Calculated properties

- pristine AlN(10-10), ordered monolayer of the phosphonic acid C11H23O3P (R-PO(OH)2 → RPO3H* + H*, R = undec-10-enyl, H* on a surface anion), grafting density 2.59 molecules/nm², 2 per simulation cell: rev-vdW-DF2 (remark: this kind of calculation missed its lab check; protons moved, so the layer isn't quite the equation's product) z_max(molecules) − z_max(uncoated surface), excluding H atoms 9.5 angstrom
- Mg/Sb co-substituted rutile TiO2 (2 Mg and 4 Sb per 12 f.u., each replacing one Ti), lowest arrangement found, stress-free, space group Pmmn: r²SCAN+rVV10 (remark: not checked against measurements) effective number of nearest neighbors around Sb 6, largest Sb displacement magnitude u_max from ideal positions 0.04 angstrom, average Mg–ligand bond length 2.058 angstrom, shortest Mg–ligand distance 2.049 angstrom, effective number of nearest neighbors around Mg 6, largest Mg displacement magnitude u_max from ideal positions 0.02 angstrom
- (Zn, Si)-codoped w-GaN with Zn on 8.33% and Si on 8.33% of cation sites, (0001)-oriented film at +2% epitaxial strain, biaxial, one Ga40Zn4Si4N48 special quasirandom structure, uniform switching through the hexagonal layered (h-BN-type) phase: r²SCAN (remark: the same calculation in r2SCAN+rVV10 missed its lab check; real films switch at far lower fields) intrinsic coercive field from the maximum slope of the switching path, forward 37.9 MV/cm, intrinsic coercive field for backward switching, from the steepest slope of the energy path 37.5 MV/cm
- an adatom of Pd on free-standing monolayer 1T-ZrSe2: HSE (remark: depends on the cell's size; the defect holds the carrier little better than the perfect sheet does; the carrier is lower when delocalised; one charge is never the lowest in HSE06 (negative U); such values missed their lab check) (+/0) level relative to the valence band maximum -0.39 eV, (+/0) level's depth below the conduction band minimum 1.60 eV, vacuum-referenced (+1/0) charge transition level -6.57 eV
- gaseous LaH(NEtMe)2, name: bis(ethylmethylamido)hydridolanthanum: ωB97M-V//ωB97X-D3(BJ) (remark: not checked against measurements) vertical ionization energy 7.48 eV, adiabatic ionisation potential (AIP) 6.75 eV, vertical first electron affinity 0.16 eV, EA_ad 0.32 eV, first VDE of the corresponding monoanion 0.48 eV
- gaseous SbHMe, name: hydrido(methyl)antimony: G0W0@ωB97X-D3(BJ)//ωB97X-D3(BJ) (remark: not checked against measurements) IE of occupied level 1, numbered from the top with degenerate levels merged 8.1 eV, IE of occupied level 2, numbered from the top with degenerate levels merged 9.6 eV, IE of occupied level 3, numbered from the top with degenerate levels merged 10.0 eV, IE of occupied level 4, numbered from the top with degenerate levels merged 11.5 eV, IE of occupied level 5, numbered from the top with degenerate levels merged 14.5 eV, IE of occupied level 6, numbered from the top with degenerate levels merged 16.8 eV
- Si0.5Ge0.5(100)-p(2×2) (clean, asymmetric-dimer model), surface Ge atom (bonded to 3 Si, and to C of the adsorbate; 0.6 Å below the adsorbate-free surface's top heavy atom) beside intact adsorbed CO2, at a coverage of 0.82/nm²: r²SCAN+rVV10 (remark: one random arrangement of the alloy) shortest Ge-Si bond distance 2.38 angstrom, largest bonded Ge–Si distance 2.40 angstrom, surface–adsorbate Ge–C bond length 2.08 angstrom
- H interstitial near the Ge(111) interface with GeO2, z = 5.8 Å into a-GeO2 (z = 0 at interface 1), nearest bonded atoms 1 O at q = +1 and 1 O at q = -1: r²SCAN (remark: one site in one model; includes a wider rearrangement of the stack; the H stays a proton, with its electrons on the stack's own atoms; its depth differs with its charge; the same calculation in HSE06 missed its lab check) U_eff = E(q+1) + E(q−1) − 2E(q) at q = 0 -0.81 eV
- α-cristobalite SiO2(101) with a single-silanol density of 4.9 nm⁻², band of the bend of OH bonded to Sn (mixed with the Si-O stretch of OH bonded to Si; motion of the slab's own bonds; the higher in wavenumber of 2 such; one mode per cell) at the reacting site before the step Sn-O-H* + HfCl4 → Sn-O-HfCl3* + HCl (earlier: SnCl4 binds at O-H and loses Cl as HCl, then H2O replaces the grafted group's Cl with OH, releasing HCl (three times)), slab model with a cell area of 1.6 nm²: r²SCAN+rVV10 portion of the band attributable to the stated motion 38 %
- α-GaN, potassium at the gallium position (K(Ga)), defect charge 0, total spin 1, approximate point group Cs: HSE spin population summed over all Ga atoms -0.04 electrons, spin population summed over all K atoms 0.08 electrons, spin population summed over all N atoms 1.95 electrons
- polar orthorhombic (Pca21) ZrO2 with Y on 3.12% of the cation sites, Gd on 3.12% of the cation sites and compensating vacancies on 1.56% of the O sites, stress-free, one quasi-random Zr30YGdO63 cell: r²SCAN (remark: not checked against measurements) a lattice parameter 5.299 angstrom, b-axis lattice parameter 5.088 angstrom, c-axis length 5.127 angstrom
- amorphous Ga-Zn oxide (Ga:Zn = 1:1), O atom (bonded to 2 Ga and 1 Zn; 3.22 Å from the defect) at an O vacancy holding two H (charge 0; as two H on metals; the missing O was bonded to 2 Ga and 1 Zn; nearest metals Ga at 1.8 Å, Zn at 2.0 Å, Zn at 3.0 Å, Zn at 3.1 Å and Ga at 3.2 Å): r²SCAN (remark: not checked against measurements; a learned potential made the glass; includes a lasting rearrangement of the glass; with the core hole its sign may differ) O 1s binding energy shift without final-state effects, relative to the O average in the defect-free film 0.17 eV, initial-state O 1s core-level binding energy shift relative to the same atom in the defect-free structure 0.06 eV